DFT-r2SCAN run on ScNb2B4 (No. 71), (010) surface plane, film thickness 5.0 Å finished: density of states N(E) averaged over approximately EF ± 0.2 eV = 0.736 states/eV per atom
DFT-PBEsol run on HfNi7As2 (No. 139), (100) surface plane, film thickness 5.6 Å finished: density of states N(E) averaged over approximately EF ± 0.2 eV = 0.750 states/eV per atom
DFT-HSE06 run on Ta2RuAl3 (P63/mmc), (10-10) surface, 4.4 Å film finished: density of states N(E) averaged over approximately EF ± 0.2 eV = 0.347 states/eV per atom
DFT-PBEsol run on beta-Cr2N, (10-10) surface plane, film thickness 12.3 Å finished: density of states N(E) averaged over approximately EF ± 0.2 eV = 0.955 states/eV per atom
DFT-HSE06 run on RuIn3 (Pnma), (100) surface, 3.6 Å film (remark: doubtful) finished: density of states N(E) averaged over approximately EF ± 0.2 eV = 0.312 states/eV per atom
vdW-DF3-opt2 run on MgYPdAu, (110)-oriented film, ~12 Å thick, outermost Au replaced by Zn finished: density of states N(E) averaged over approximately EF ± 0.2 eV = 0.634 states/eV per atom
PBEsol+U run on rutile VO2 (No. 136) finished: density of states N(E) averaged over approximately EF ± 0.2 eV = 0.623 states/eV per atom, electron spin polarization in an energy window around EF = 100 %, largest local spin magnetic moment μ_spin = 1.188 Bohr magnetons
optB88-vdW run on Ti2PS2 (R-3m) finished: density of states N(E) averaged over approximately EF ± 0.2 eV = 0.496 states/eV per atom
DFT-r2SCAN run on Ca2RhAl (R3m), (11-20) surface, 4.2 Å film (remark: doubtful) finished: density of states N(E) averaged over approximately EF ± 0.2 eV = 0.656 states/eV per atom
DFT-HSE06 run on Pt3Ni (Pmmm), (110) surface, 4.4 Å film finished: density of states N(E) averaged over approximately EF ± 0.2 eV = 0.540 states/eV per atom, largest local spin magnetic moment μ_spin = 1.526 Bohr magnetons
DFT-HSE06 run on Ru2PtNiAl4 (P4/mmm), (110) surface, 10.6 Å film (remark: doubtful) finished: density of states N(E) averaged over approximately EF ± 0.2 eV = 0.297 states/eV per atom
WC run on BaNiGe, (001)-oriented film, around 8 Å in thickness, indices relative to the ordered structure's axes, outermost Ge exchanged for Sn finished: density of states N(E) averaged over approximately EF ± 0.2 eV = 0.875 states/eV per atom
rMS-RPBEl run on Au2GaSb (I-42d), (110) surface, 11.2 Å film finished: density of states N(E) averaged over approximately EF ± 0.2 eV = 0.393 states/eV per atom
DFT-r2SCAN run on rutile-type RuO2, (100) surface plane, film thickness 4.5 Å finished: density of states N(E) averaged over approximately EF ± 0.2 eV = 0.858 states/eV per atom
DFT-r2SCAN run on Fe5PtPdNi3 (No. 99), (110) surface plane, film thickness 7.3 Å finished: density of states N(E) averaged over approximately EF ± 0.2 eV = 0.857 states/eV per atom, electron spin polarization in an energy window around EF = -67.53 %, largest local spin magnetic moment μ_spin = 3.309 Bohr magnetons
DFT-r2SCAN run on B2 ScZn, (110) surface plane, film thickness 7.0 Å finished: density of states N(E) averaged over approximately EF ± 0.2 eV = 0.944 states/eV per atom
r²SCAN+D3(BJ) run on HfTaSe2Te2 (C2/m), sheet, 1 layer (remark: doubtful) finished: density of states N(E) averaged over approximately EF ± 0.2 eV = 0.479 states/eV per atom
DFT-PBEsol run on SrGa6 (No. 125), (101) surface plane, film thickness 9.5 Å (remark: doubtful) finished: density of states N(E) averaged over approximately EF ± 0.2 eV = 0.395 states/eV per atom
DFT-PBEsol run on La6RhCo2 (P-31m), (11-20) surface, 10.4 Å film finished: density of states N(E) averaged over approximately EF ± 0.2 eV = 0.922 states/eV per atom
DFT-PBEsol run on ScZrP2 (No. 166), (11-20) surface plane, film thickness 7.4 Å (remark: doubtful) finished: density of states N(E) averaged over approximately EF ± 0.2 eV = 0.490 states/eV per atom
r²SCAN+SOC run on Ba3Pd2Zn4 (C2/m), (110) surface, 8.3 Å film finished: density of states N(E) averaged over approximately EF ± 0.2 eV = 0.608 states/eV per atom
DFT-HSE06 run on PtZn3 (No. 139), (100) surface plane, film thickness 3.7 Å (remark: doubtful) finished: density of states N(E) averaged over approximately EF ± 0.2 eV = 0.303 states/eV per atom
DFT-HSE06 run on RuRh2Pd (No. 166), (11-20) surface plane, film thickness 9.4 Å finished: density of states N(E) averaged over approximately EF ± 0.2 eV = 0.871 states/eV per atom
BEEF-vdW run on SrCaAu2Zn2 (P-3m1), (11-20) surface, 4.5 Å film finished: density of states N(E) averaged over approximately EF ± 0.2 eV = 0.656 states/eV per atom
r²SCAN+SOC run on MgY2Cu2 (No. 127) (remark: doubtful) finished: density of states N(E) averaged over approximately EF ± 0.2 eV = 0.923 states/eV per atom
optPBE-vdW run on FePt4Pd4 (No. 139) finished: density of states N(E) averaged over approximately EF ± 0.2 eV = 1.079 states/eV per atom, electron spin polarization in an energy window around EF = -10.75 %, largest local spin magnetic moment μ_spin = 3.216 Bohr magnetons
DFT-PBEsol run on Pt2ZnGa2, (100)-oriented film, ~14 Å thick, indexed on the ordered crystal's axes finished: density of states N(E) averaged over approximately EF ± 0.2 eV = 0.366 states/eV per atom
AM05 run on Ba2O (No. 129), (100) surface plane, film thickness 7.6 Å finished: density of states N(E) averaged over approximately EF ± 0.2 eV = 1.093 states/eV per atom
DFT-r2SCAN run on W2Pt4Ni3 (No. 12), (100) surface plane, film thickness 8.1 Å finished: density of states N(E) averaged over approximately EF ± 0.2 eV = 0.770 states/eV per atom
DFT-PBEsol run on MgPdAu6 (No. 69), (110) surface plane, film thickness 9.3 Å finished: density of states N(E) averaged over approximately EF ± 0.2 eV = 0.367 states/eV per atom
DFT (LDA) run on MnS2 (R-3m), sheet, 1 layer finished: density of states N(E) averaged over approximately EF ± 0.2 eV = 0.505 states/eV per atom, electron spin polarization in an energy window around EF = -25.32 %, largest local spin magnetic moment μ_spin = 2.343 Bohr magnetons, magnetocrystalline anisotropy energy E_MCA (positive favors an easy axis) = -0.080 meV per atom, magnetocrystalline anisotropy energy per unit film area (positive for an easy axis) = -0.450 mJ/m², orbital contribution to the magnetic moment of the most magnetic element = 0.001 Bohr magnetons
DFT-PBEsol run on CmAs (No. 225), (001) surface plane, film thickness 8.7 Å finished: density of states N(E) averaged over approximately EF ± 0.2 eV = 0.143 states/eV per atom, largest local spin magnetic moment μ_spin = 6.668 Bohr magnetons